First-principles data

Sn3Ag5Pd3Co [P3m1] by MACE-MPA-0 (machine-learned potential) (remark: doubtful: the cell and its end members may not have kept one structure) => energy of mixing from Co4Ag5Sn3 and Pd4Ag5Sn3 in the P3m1 structure 17.56 meV/atom